First-principles data

crystal & symmetry & theory & remark & result & experimental value \\
\hline
C11H20N2O4 & P-1 & HSE06 & - & calculated min. direct gap 6.08 eV; calculated electronic band gap E_g with SOC included 5.95 eV & - \\
C16H14N2O10 & P-1 & HSE06 & - & calculated min. direct gap 3.33 eV; calculated electronic band gap E_g with SOC included 3.31 eV & - \\
YCs₂F₅ & No. 123 & HSE06 & - & calculated min. direct gap 8.21 eV; calculated electronic band gap E_g with SOC included 8.18 eV & - \\
Ru₂Ho₂O₇ & No. 227 & HSE06 & 4f levels left out & calculated min. direct gap 1.77 eV & - \\
CrZn₂Tl₃F₉ & No. 12 & HSE06 & - & calculated min. direct gap 3.04 eV; calculated electronic band gap E_g with SOC included 2.77 eV & - \\
Al₂ScBa₃O₈ & No. 12 & r2SCAN & - & calculated min. direct gap 1.14 eV & - \\
K2Cr2UTe6 & C2/m & HSE06 & - & calculated min. direct gap 1.33 eV & - \\
SmNpN2Te & P21/m & HSE06 & 4f levels left out & calculated min. direct gap 0.86 eV & - \\
Tm₃CeK₃S₈ & No. 166 & HSE06 & 4f levels left out & calculated min. direct gap 2.58 eV & - \\
Cs2PtBrCl5 & I4mm & r2SCAN+rVV10 & - & calculated min. direct gap 1.95 eV; calculated electronic band gap E_g with SOC included 1.78 eV & - \\
C₈H₁₂CdN₆S₄ & No. 14 & HSE06 & - & calculated min. direct gap 4.87 eV; calculated electronic band gap E_g with SOC included 4.86 eV & - \\
TiRb₂Sb₂ & No. 72 & r2SCAN+rVV10 & - & calculated min. direct gap 0.39 eV; calculated electronic band gap E_g with SOC included 0.35 eV & - \\
IrDy₆O₁₂ & No. 148 & HSE06 & 4f levels left out & calculated min. direct gap 2.13 eV & - \\
ZnPb₂F₆ & No. 138 & r2SCAN & - & calculated min. direct gap 4.41 eV; calculated electronic band gap E_g with SOC included 4.06 eV & - \\
RbAg2FeF8 & P-1 & HSE06 & - & calculated min. direct gap 2.90 eV & - \\
LiAgSnBr4 & Imma & HSE06 & - & calculated min. direct gap 3.53 eV; calculated electronic band gap E_g with SOC included 3.32 eV; calculated direct band gap with SOC 3.45 eV & - \\
U₃NaRb₃Se₈ & No. 12 & r2SCAN+rVV10 & - & calculated min. direct gap 0.47 eV; calculated electronic band gap E_g with SOC included 0.35 eV & - \\
PaCs₅S₅ & No. 5 & r2SCAN+rVV10 & - & calculated min. direct gap 2.21 eV; calculated electronic band gap E_g with SOC included 1.97 eV & - \\
PdHgCuO₄ & No. 74 & HSE06 & - & calculated min. direct gap 2.00 eV; calculated electronic band gap E_g with SOC included 1.73 eV & - \\
UTl₂I₂Br₄ & No. 12 & HSE06 & - & calculated min. direct gap 2.79 eV & - \\
Pd₂FrO₃ & No. 166 & HSE06 & - & calculated min. direct gap 2.18 eV; calculated electronic band gap E_g with SOC included 1.78 eV; calculated direct band gap with SOC 2.05 eV & - \\
CrP₂O₇ & No. 4 & HSE06 & - & calculated min. direct gap 2.09 eV & - \\
Si₂Se & No. 63 & GW (G0W0 from HSE06) & - & calculated min. direct gap 1.04 eV; spectral weight of the quasiparticle peak at the VBM 0.79; quasiparticle weight at the conduction band minimum 0.80 & - \\
SnWO4 & Cmmm & r2SCAN & - & calculated min. direct gap 0.23 eV; calculated electronic band gap E_g with SOC included 0.12 eV & SnWO4 (β, P213): band gap 2.7 eV (approximate) \\